Simulation summary

r2SCAN meta-GGA run on hexagonal La2Ir9B6 (P6/mmm) finished: imaginary dielectric function ε_2 (interband only) at 0.5 eV = 18, imaginary dielectric function ε_2 (interband only) at 0.75 eV = 14, imaginary dielectric function ε_2 (interband only) at 1 eV = 16, imaginary dielectric function ε_2 (interband only) at 1.25 eV = 23, imaginary dielectric function ε_2 (interband only) at 1.5 eV = 17, imaginary dielectric function ε_2 (interband only) at 2 eV = 12
r2SCAN meta-GGA run on cubic Y2Pt2S7 (Fd-3m) finished: band gap pressure coefficient = 7.0 meV/GPa, computed derivative of the band gap with respect to ln V = -0.76 eV, computed a_V (lowest direct gap) = -0.52 eV, bulk modulus under hydrostatic loading = 109 GPa
r2SCAN+rVV10 run on orthorhombic NH4Be(NH3)F3·NH3 (P2_12_12_1) finished: cell volume per atom = 8 Å³/atom
r2SCAN meta-GGA run on Ca2LaCu2GaO7 (P1) finished: modulus of rigidity = 58.2 GPa, elastic modulus = 151 GPa, Poisson's ratio ν = 0.30, density ρ = 5.31 g/cc, bulk modulus under hydrostatic loading = 122 GPa, universal anisotropic index = 0.21